Calculations on the reaction AlCl3(g) + H* → AlCl2* + HCl(g) (exchange with a surface group; the molecule's Cl atom bonds to the surface group's H atom, and the rest of the molecule stays on the surface) at a surface N adatom on InN(0001)-2×2, N adatom structure, H-covered (1.30 nm² surface cell) with r2SCAN+rVV10 (remark: the saddle may be that of another motion) yield a d(Cl–H) at the TS (bond formed) of 1.29 Å, a TS bond length of the N–H bond that is cleaved of 2.66 Å, a TS bond length of the Al–Cl bond that is cleaved of 2.53 Å and a minimum possible magnitude of the imaginary frequency at the saddle point of 99 cm-1.